HISS gives an O vacancy with added H near the interface of amorphous HfO2 on amorphous In3GaZn2O8 (0.5 Å into the amorphous In3GaZn2O8 from interface 1) (remark: one site in one model; a metastable level in HSE06; the passivant doesn't stay bonded at the defect; the same calculation in HSE06 missed its lab check) a (+3/+2) charge transition level above the VBM of amorphous In3GaZn2O8 of 2.87 eV and a (+2/+1) charge transition level above the VBM of amorphous In3GaZn2O8 of 1.49 eV.